Simulation summary

high-pressure uranic oxide by SOGGA11-X → calculated bandgap 6.17 eV; vs experiment: UO3 (phase not stated): band gap 2.3 eV
AgPo2Y (Fd-3m) by r2SCANh → calculated bandgap 1.46 eV
C14H16Cl2N2O6 (P-1), at 1 GPa by LDA → calculated bandgap 1.36 eV
VWSi2C4 (P3m1) by PBEsol+DMFT → calculated bandgap 0.00 eV